{"formula": "Al on In's site with added F near the interface of amorphous HfO2 on amorphous In2O3", "case": "0.3 Å into the amorphous In2O3 from interface 1", "xc": "TASK", "remark": "one site in one model; the glass itself may hold the carrier; the passivant doesn't stay bonded at the defect; its depth differs with its charge; the same calculation in HSE06 missed its lab check", "thermodynamic charge-state transition energy (0/-1) measured from the valence band top of amorphous In2O3 [eV]": 0.21}